DFT results

Formula, Space group, Theory, Remark, Curie Weiss temperature without 4f moments [K]
ReDyBa₂O₆, "Fm-3m, No. 225", r2SCAN, "With all its spins parallel, the crystal lies 9.5 meV per spin above this order in r2SCAN, which is far more than in the model. So its spins don't follow the model, and none of these values can be relied on", 58
ReTmBa₂O₆, "Fm-3m, No. 225", r2SCAN, -, 160